DFT results

compound  space group  system  theory  remark  work function φ [eV]
TaSeTe  P3m1  2D form, N = 4 layers  DFT-LDA  doubtful  5.01
TiTa2Ru4Al  -  film, in (110) orientation,, ~9 Å thick, outermost Al replaced by Ga  GGA-PBEsol  -  4.60